Calculated properties

DFT-r2SCAN predicts that CuZn3 (Cmcm) has a N_3d(EF) of Cu in states/(eV·Cu atom) of 0.063 and a N_3d(EF) of Zn in states/(eV·Zn atom) of 0.005.